Computed values

Task: estimate the scalar-relativistic r2SCAN result for a single gas-phase pair of neutral H and Mg atoms (lowest electronic state found).
Answer: energy of the second-lowest electron configuration found relative to the lowest at r = 0.05 Å 0.17 eV, energy of the second-lowest electron configuration found relative to the lowest at r = 0.07 Å 0.28 eV, energy of the second-lowest electron configuration found relative to the lowest at r = 0.1 Å 0.44 eV, energy of the second-lowest electron configuration found relative to the lowest at r = 0.125 Å 0.53 eV, energy of the second-lowest electron configuration found relative to the lowest at r = 0.15 Å 0.57 eV and energy of the second-lowest electron configuration found relative to the lowest at r = 0.2 Å 0.57 eV

Task: estimate the r2SCAN + T-matrix and Boltzmann transport result for a Fe-on-Mg substitution (Fe_Mg) in rock-salt magnesium monoxide (charge +1, 5 unpaired electrons, no free-carrier scattering, 1e20 defects/cm³) (remark: this method missed its lab check on dopants that give free carriers; the defect's scattering is probably a little low; leaves out scattering by the defect's spin or reorientation).
Answer: 200 K lattice thermal conductivity 69.2 W m-1 K-1, 400 K lattice thermal conductivity 34.0 W m-1 K-1 and 600 K lattice thermal conductivity 22.0 W m-1 K-1